Computed values

At the r2SCAN level, the (010) surface of Cd15Be8PdO24 [P1, #1] shows a surface energy σ of 0.89 J m-2.
At the r2SCAN level, the (114) surface of SrCa7Ti8O24 [I-4m2, #119] shows a surface energy σ of 1.25 J m-2.
At the r2SCAN level, the (10-2) surface of Ti6BN3 [P21/m] shows a surface energy σ of 2.28 J m-2.
According to r2SCAN, the (010) surface of Mg3Si4O10(O2) [Cc, #9] has a surface energy σ of 1.68 J m-2.